Relaxed structures from a DFT study of interstitial C at the C core of the 90° Shockley partial in SiC (F-43m)

They can include metastable forms and reference structures, such as a clean host or a free molecule. Learned potentials proposed many of the starting structures, and made any amorphous part.

The defect in the dipole's cell (C289Si288, charge +1, net moment 1 μB), relaxed in r2SCAN:
577
Lattice="15.0888 -15.1411 0.0158 16.9147 15.1411 -0.0209 0 0 12.3218" pbc="T T T"
Si 17.459 -12.284 0.012
Si 13.839 -9.777 0.009
C 8.443 -7.88 0.015
C 13.825 -7.882 0.007
Si 15.61 -7.253 0.007
C 15.646 -5.362 0.007
C 20.931 -5.379 0.006
Si 22.703 -4.791 0.017
Si 6.601 -4.694 0.011
Si 12.09 -4.715 0.003
Si 17.432 -4.733 0.005
C 22.763 -2.902 0.017
C 6.525 -2.803 0.006
C 12.193 -2.823 0.002
C 17.539 -2.843 0.005
Si 2.878 -2.194 0.011
Si 14.029 -2.197 0.006
C 2.617 -0.307 0.034
C 14.287 -0.314 0.007
Si 0.814 0.322 0.006
Si 16.082 0.325 -0.003
Si 6.05 0.362 0.017
C 16.272 2.213 0.003
C 27.273 2.156 -0.004
C 11.067 2.346 -0.006
Si 18.07 2.848 0
Si 23.541 2.774 0.039
Si 12.819 2.897 0.002
C 18.15 4.736 0.004
C 23.548 4.688 0.022
C 12.866 4.763 0.005
Si 25.354 5.337 0
Si 14.627 5.377 0.004
Si 19.945 5.36 0.007
C 9.341 7.241 -0.004
C 14.637 7.254 0.005
C 19.966 7.255 0.004
Si 11.111 7.834 0.007
Si 16.401 7.889 0
Si 21.755 7.89 0.007
C 11.096 9.692 0.02
C 16.366 9.775 -0.006
C 21.732 9.79 -0.004
Si 12.839 10.346 -0.008
Si 18.13 10.411 -0.008
C 18.034 12.299 -0.015
Si 24.54 -2.345 0.112
Si 10.908 0.501 0.141
C 25.089 -0.53 0.467
Si 8.81 0.505 1.169
C 26.592 -0.504 1.281
C 9.409 -2.733 1.45
C 13.051 -12.936 1.545
Si 14.816 -12.295 1.55
C 14.738 -10.405 1.549
C 20.031 -10.364 1.531
Si 11.135 -9.802 1.55
Si 16.507 -9.77 1.548
C 11.131 -7.887 1.546
C 16.493 -7.882 1.547
C 21.776 -7.878 1.539
Si 12.931 -7.253 1.548
Si 23.546 -7.296 1.55
Si 18.263 -7.249 1.545
C 12.967 -5.352 1.549
C 18.296 -5.365 1.546
C 7.55 -5.298 1.547
Si 9.367 -4.661 1.508
Si 14.772 -4.729 1.548
Si 20.07 -4.75 1.544
C 20.16 -2.861 1.543
Si 21.934 -2.265 1.541
Si 26.99 -2.337 1.522
Si 11.335 -2.152 1.528
Si 16.692 -2.204 1.543
C 22.176 -0.368 1.497
C 16.928 -0.317 1.532
Si 18.745 0.316 1.504
Si 30.17 0.311 1.512
C 3.261 2.23 1.534
C 13.643 2.219 1.543
C 18.955 2.201 1.534
C 8.446 2.32 1.467
Si 26.28 2.734 1.537
Si 20.785 2.811 1.535
Si 4.982 2.905 1.517
Si 10.197 2.946 1.526
Si 15.418 2.851 1.544
C 15.493 4.737 1.544
C 20.844 4.71 1.546
C 26.244 4.666 1.535
C 10.218 4.795 1.539
Si 6.696 5.403 1.509
Si 11.988 5.377 1.544
Si 17.271 5.37 1.543
C 22.667 7.249 1.549
C 17.29 7.26 1.541
Si 13.749 7.871 1.544
Si 19.07 7.893 1.541
C 13.716 9.749 1.543
C 19.042 9.788 1.535
Si 15.466 10.395 1.533
Si 20.822 10.432 1.535
C 15.373 12.281 1.521
Si 17.113 12.931 1.522
C 16.884 14.822 1.52
Si 7.545 -7.23 1.558
C 23.546 -5.441 1.557
Si 25.312 -4.882 1.588
C 25.307 -3.052 1.627
C 3.827 -2.813 1.555
C 14.878 -2.836 1.551
Si 5.612 -2.143 1.568
C 5.338 -0.256 1.614
C 11.752 -0.3 1.591
Si 3.483 0.345 1.564
Si 13.493 0.328 1.562
Si 23.97 0.259 1.625
C 24.387 2.11 1.623
Si 22.652 5.328 1.565
C 11.99 7.24 1.552
C 9.089 -0.277 2.894
Si 8.6 -2.104 3.022
C 29.262 -0.336 3.014
Si 21.31 0.284 3.012
Si 27.372 0.259 2.968
Si 7.577 2.948 3.016
C 7.579 4.804 3.043
C 15.715 -12.925 3.088
Si 17.466 -12.284 3.092
C 12.048 -10.425 3.088
C 17.397 -10.399 3.087
Si 13.835 -9.782 3.087
Si 19.151 -9.757 3.082
C 8.441 -7.888 3.095
C 13.824 -7.887 3.087
C 19.136 -7.881 3.084
Si 15.609 -7.256 3.086
Si 20.899 -7.268 3.081
Si 10.237 -7.232 3.083
C 15.647 -5.365 3.086
C 20.911 -5.4 3.087
C 10.256 -5.304 3.071
Si 22.677 -4.834 3.093
Si 12.08 -4.705 3.088
Si 17.431 -4.734 3.084
Si 6.653 -4.637 3.093
C 22.708 -2.971 3.094
C 27.847 -2.898 3.092
C 12.163 -2.806 3.098
C 17.536 -2.845 3.084
C 6.647 -2.67 3.092
Si 24.466 -2.463 3.148
Si 2.87 -2.197 3.088
Si 14.019 -2.192 3.093
Si 19.321 -2.22 3.076
C 2.625 -0.306 3.087
C 14.289 -0.308 3.114
C 19.536 -0.332 3.065
Si 0.826 0.324 3.069
Si 10.86 0.346 3.093
Si 16.092 0.325 3.09
C 11.012 2.237 3.061
C 16.28 2.212 3.081
C 21.65 2.153 3.108
C 27.233 2.159 3.06
C 5.821 2.354 3.069
Si 18.077 2.844 3.077
Si 29.033 2.817 3.058
Si 12.786 2.853 3.078
C 12.845 4.734 3.083
C 18.156 4.736 3.08
C 23.546 4.666 3.125
Si 25.352 5.326 3.083
Si 9.342 5.399 3.074
Si 14.616 5.362 3.082
Si 19.952 5.361 3.085
C 14.629 7.244 3.083
C 9.339 7.255 3.082
C 19.976 7.264 3.08
Si 11.11 7.841 3.099
Si 16.396 7.883 3.079
Si 21.771 7.905 3.084
C 11.094 9.697 3.119
C 16.362 9.77 3.073
C 21.763 9.828 3.075
Si 12.831 10.357 3.087
Si 18.126 10.407 3.072
C 18.028 12.296 3.062
Si 14.468 12.918 3.051
C 24.228 -0.612 3.215
Si 6.014 0.503 3.216
Si 23.527 2.744 3.172
Si 8.105 0.511 4.252
C 23.529 -0.355 4.37
C 13.036 -12.94 4.621
Si 14.811 -12.299 4.627
C 14.735 -10.409 4.629
C 20.03 -10.36 4.631
Si 11.15 -9.782 4.629
Si 16.505 -9.773 4.628
C 11.139 -7.875 4.623
C 16.49 -7.885 4.627
C 21.78 -7.874 4.622
Si 18.26 -7.252 4.625
Si 23.548 -7.282 4.636
Si 7.543 -7.233 4.636
Si 12.935 -7.249 4.626
C 12.971 -5.353 4.623
C 18.29 -5.369 4.627
C 23.547 -5.419 4.644
C 7.549 -5.303 4.632
Si 20.061 -4.764 4.628
Si 9.364 -4.664 4.623
Si 14.774 -4.73 4.626
C 20.136 -2.877 4.628
C 3.809 -2.832 4.622
C 14.882 -2.841 4.626
C 9.401 -2.736 4.62
Si 21.903 -2.349 4.634
Si 26.971 -2.273 4.633
Si 16.691 -2.204 4.625
Si 5.577 -2.145 4.628
C 22.121 -0.417 4.579
C 26.715 -0.38 4.583
C 16.925 -0.319 4.625
Si 3.421 0.336 4.645
Si 13.428 0.339 4.65
Si 18.716 0.32 4.617
Si 30.158 0.309 4.565
C 3.254 2.231 4.622
C 13.632 2.22 4.622
C 18.938 2.206 4.623
C 8.437 2.322 4.55
Si 15.416 2.847 4.62
Si 20.758 2.825 4.633
Si 26.346 2.809 4.631
Si 4.979 2.911 4.62
Si 10.192 2.901 4.599
C 15.491 4.734 4.622
C 20.835 4.72 4.63
C 26.275 4.707 4.622
C 10.215 4.768 4.609
Si 22.643 5.338 4.647
Si 6.699 5.402 4.594
Si 11.983 5.367 4.625
Si 17.271 5.366 4.621
C 11.989 7.234 4.634
C 17.289 7.256 4.618
C 22.664 7.254 4.628
Si 13.75 7.865 4.623
Si 19.069 7.888 4.619
C 13.719 9.742 4.62
C 19.038 9.78 4.611
Si 15.467 10.395 4.611
Si 20.817 10.422 4.612
C 15.373 12.285 4.596
Si 17.115 12.932 4.598
C 16.891 14.825 4.581
Si 25.308 -4.833 4.68
C 25.283 -2.967 4.718
Si 11.292 -2.155 4.652
C 5.164 -0.282 4.681
C 11.57 -0.27 4.696
C 24.549 2.136 4.755
Si 25.048 0.314 5.199
C 7.825 -0.284 5.961
Si 8.319 -2.138 6.093
C 19.557 -0.328 6.15
C 29.381 -0.344 6.126
Si 27.604 0.255 6.106
C 5.873 2.258 6.144
Si 7.587 2.935 6.103
C 7.578 4.792 6.128
Si 9.344 5.386 6.147
C 18.035 12.299 6.142
Si 14.484 12.902 6.14
C 15.71 -12.926 6.169
Si 17.46 -12.284 6.172
C 12.053 -10.417 6.171
C 17.396 -10.395 6.168
Si 13.838 -9.778 6.17
Si 19.149 -9.741 6.164
C 8.441 -7.884 6.177
C 13.823 -7.883 6.168
C 19.139 -7.865 6.165
Si 15.608 -7.254 6.168
Si 20.908 -7.253 6.163
Si 10.24 -7.241 6.165
C 15.644 -5.363 6.168
C 20.931 -5.374 6.169
C 10.271 -5.33 6.151
Si 22.705 -4.786 6.188
Si 6.601 -4.694 6.171
Si 12.089 -4.716 6.163
Si 17.429 -4.734 6.169
C 22.762 -2.886 6.193
C 27.855 -2.919 6.164
C 6.525 -2.804 6.166
C 12.192 -2.825 6.163
C 17.531 -2.844 6.168
Si 2.879 -2.195 6.169
Si 14.028 -2.199 6.166
Si 19.317 -2.215 6.171
C 2.619 -0.307 6.191
C 14.285 -0.315 6.167
Si 0.817 0.323 6.161
Si 16.078 0.323 6.159
Si 21.365 0.289 6.167
Si 6.051 0.362 6.177
C 16.271 2.211 6.163
C 21.653 2.169 6.163
C 27.263 2.15 6.168
C 11.068 2.346 6.154
Si 18.068 2.847 6.164
Si 23.516 2.765 6.242
Si 29.048 2.83 6.154
Si 12.821 2.896 6.162
C 18.15 4.735 6.164
C 23.54 4.682 6.191
C 12.867 4.762 6.165
Si 25.348 5.331 6.167
Si 14.628 5.376 6.163
Si 19.944 5.36 6.169
C 9.341 7.244 6.156
C 14.638 7.254 6.162
C 19.965 7.255 6.162
Si 11.108 7.847 6.175
Si 16.402 7.888 6.158
Si 21.755 7.889 6.166
C 11.088 9.714 6.199
C 16.366 9.774 6.152
C 21.732 9.789 6.155
Si 12.836 10.35 6.16
Si 18.131 10.41 6.151
Si 24.54 -2.309 6.326
Si 10.909 0.5 6.301
C 25.143 -0.483 6.903
Si 8.81 0.505 7.328
C 26.645 -0.501 7.523
C 9.409 -2.732 7.61
C 8.446 2.32 7.628
C 13.056 -12.936 7.705
Si 14.819 -12.293 7.71
C 14.74 -10.405 7.709
C 20.031 -10.365 7.692
Si 11.133 -9.802 7.713
Si 16.508 -9.77 7.709
C 11.13 -7.887 7.708
C 16.492 -7.883 7.707
C 21.778 -7.879 7.699
Si 12.93 -7.253 7.71
Si 23.548 -7.295 7.71
Si 7.544 -7.228 7.719
Si 18.262 -7.25 7.707
C 12.965 -5.353 7.71
C 18.293 -5.367 7.707
C 23.548 -5.443 7.718
C 7.55 -5.297 7.708
Si 20.065 -4.753 7.71
Si 9.367 -4.66 7.669
Si 14.769 -4.73 7.71
C 20.147 -2.866 7.706
C 3.827 -2.812 7.714
C 14.873 -2.837 7.713
Si 21.918 -2.27 7.725
Si 26.991 -2.343 7.722
Si 11.335 -2.152 7.689
Si 16.684 -2.204 7.709
Si 5.612 -2.143 7.728
C 22.158 -0.379 7.677
C 16.905 -0.316 7.705
Si 3.484 0.344 7.724
Si 13.492 0.327 7.723
Si 18.708 0.32 7.693
Si 30.196 0.312 7.672
C 3.261 2.23 7.694
C 13.643 2.217 7.703
C 18.942 2.206 7.704
Si 26.271 2.733 7.718
Si 15.418 2.85 7.705
Si 20.771 2.824 7.716
Si 4.983 2.905 7.677
Si 10.197 2.946 7.686
C 15.493 4.736 7.703
C 20.838 4.72 7.712
C 26.242 4.667 7.7
C 10.219 4.795 7.698
Si 22.647 5.337 7.731
Si 6.697 5.402 7.669
Si 11.989 5.377 7.703
Si 17.271 5.371 7.704
C 11.992 7.24 7.711
C 17.291 7.26 7.7
C 22.665 7.256 7.71
Si 13.752 7.868 7.703
Si 19.07 7.894 7.701
C 13.721 9.745 7.702
C 19.043 9.789 7.694
Si 15.47 10.392 7.693
Si 20.823 10.432 7.694
C 15.381 12.278 7.679
Si 17.119 12.93 7.681
C 16.9 14.821 7.677
Si 25.3 -4.845 7.777
C 5.338 -0.256 7.774
C 11.751 -0.301 7.752
C 24.37 2.115 7.822
C 25.279 -2.999 7.861
Si 23.905 0.244 8.071
C 9.088 -0.277 9.055
Si 27.455 0.266 9.122
C 15.717 -12.926 9.249
C 12.054 -10.42 9.248
C 17.396 -10.401 9.248
Si 13.838 -9.78 9.248
Si 19.15 -9.76 9.243
C 13.825 -7.886 9.248
C 19.133 -7.886 9.245
Si 15.609 -7.255 9.247
Si 20.896 -7.274 9.242
Si 10.237 -7.229 9.245
C 15.646 -5.365 9.247
C 20.905 -5.415 9.247
C 10.257 -5.302 9.232
Si 12.08 -4.704 9.249
Si 17.43 -4.735 9.247
C 22.678 -3.02 9.249
C 17.532 -2.846 9.246
Si 2.873 -2.197 9.248
Si 19.318 -2.221 9.246
Si 8.6 -2.104 9.183
C 2.629 -0.306 9.248
C 19.534 -0.331 9.231
C 29.31 -0.338 9.17
Si 0.832 0.324 9.231
Si 21.327 0.275 9.206
C 11.011 2.236 9.222
C 16.275 2.214 9.246
C 27.253 2.164 9.222
C 5.821 2.353 9.23
Si 18.071 2.849 9.245
Si 29.041 2.824 9.219
Si 7.576 2.947 9.176
Si 12.786 2.852 9.238
C 12.846 4.731 9.242
C 18.153 4.741 9.244
C 7.579 4.803 9.204
Si 25.351 5.334 9.247
Si 9.342 5.397 9.234
Si 14.617 5.361 9.243
Si 19.948 5.369 9.249
C 14.631 7.241 9.242
C 9.34 7.252 9.241
C 19.975 7.27 9.242
Si 16.398 7.882 9.24
Si 21.769 7.911 9.246
C 16.365 9.769 9.234
C 21.763 9.831 9.236
Si 12.84 10.347 9.249
Si 18.129 10.407 9.233
C 18.032 12.296 9.223
Si 14.484 12.913 9.213
Si 17.467 -12.285 9.253
C 8.442 -7.882 9.257
Si 22.671 -4.849 9.252
Si 6.653 -4.635 9.254
C 27.871 -2.918 9.257
C 12.161 -2.806 9.26
C 6.646 -2.669 9.253
Si 14.017 -2.191 9.256
C 14.282 -0.308 9.28
Si 10.859 0.346 9.254
Si 16.082 0.326 9.26
C 21.649 2.163 9.268
Si 23.525 2.772 9.348
C 23.542 4.689 9.29
Si 11.112 7.838 9.256
C 11.101 9.691 9.276
Si 24.362 -2.354 9.408
Si 6.013 0.502 9.377
C 23.837 -0.516 9.886
Si 8.104 0.511 10.413
C 22.305 -0.501 10.582
C 26.77 -0.384 10.677
Si 30.172 0.31 10.731
C 8.436 2.321 10.712
C 16.9 14.824 10.746
C 13.043 -12.938 10.781
Si 14.814 -12.299 10.788
C 14.736 -10.408 10.789
C 20.029 -10.362 10.792
Si 11.153 -9.777 10.789
Si 16.506 -9.773 10.789
C 11.141 -7.872 10.784
C 16.49 -7.886 10.788
C 21.779 -7.879 10.782
Si 18.259 -7.254 10.785
Si 23.549 -7.288 10.796
Si 7.543 -7.228 10.797
Si 12.937 -7.247 10.787
C 12.972 -5.351 10.784
C 18.288 -5.374 10.787
C 23.55 -5.43 10.801
C 7.549 -5.3 10.793
Si 20.06 -4.767 10.785
Si 25.311 -4.841 10.825
Si 9.364 -4.662 10.784
Si 14.775 -4.729 10.787
C 20.137 -2.89 10.785
C 3.809 -2.831 10.784
C 14.883 -2.84 10.789
C 9.401 -2.735 10.781
Si 21.907 -2.33 10.772
Si 26.979 -2.279 10.772
Si 11.291 -2.154 10.814
Si 16.693 -2.203 10.787
Si 5.577 -2.144 10.79
C 5.163 -0.282 10.844
C 16.929 -0.317 10.79
Si 3.42 0.336 10.808
Si 13.425 0.34 10.814
Si 18.727 0.32 10.774
C 3.253 2.23 10.784
C 13.63 2.221 10.785
C 18.94 2.209 10.785
Si 15.414 2.849 10.784
Si 20.763 2.829 10.787
Si 26.347 2.813 10.79
Si 4.978 2.91 10.782
Si 10.191 2.9 10.76
C 15.49 4.735 10.784
C 20.835 4.726 10.791
C 26.281 4.714 10.78
C 10.214 4.766 10.77
Si 6.698 5.4 10.755
Si 11.984 5.363 10.784
Si 17.269 5.369 10.784
Si 22.642 5.351 10.808
C 11.992 7.226 10.79
C 17.289 7.258 10.782
C 22.663 7.264 10.791
Si 13.752 7.86 10.784
Si 19.068 7.89 10.782
C 13.726 9.733 10.781
C 19.038 9.782 10.774
Si 15.471 10.393 10.772
Si 20.816 10.423 10.775
C 15.383 12.283 10.758
Si 17.121 12.932 10.761
C 25.295 -2.988 10.863
C 11.568 -0.269 10.859
C 24.564 2.143 10.887
Si 25.027 0.256 11.046
C 7.825 -0.284 12.122
Si 21.493 0.27 12.209
Si 27.581 0.262 12.225
C 15.709 -12.926 12.332
C 12.056 -10.414 12.33
C 17.395 -10.396 12.33
Si 19.148 -9.742 12.324
C 19.138 -7.867 12.325
Si 20.907 -7.255 12.322
Si 10.242 -7.238 12.325
C 10.272 -5.328 12.312
C 27.863 -2.924 12.308
Si 19.334 -2.219 12.317
Si 8.319 -2.137 12.255
C 19.625 -0.334 12.273
C 29.37 -0.341 12.282
C 21.685 2.164 12.301
C 5.872 2.257 12.306
Si 29.05 2.831 12.311
Si 7.586 2.934 12.264
C 7.577 4.791 12.29
Si 9.343 5.384 12.309
Si 14.485 12.906 12.294
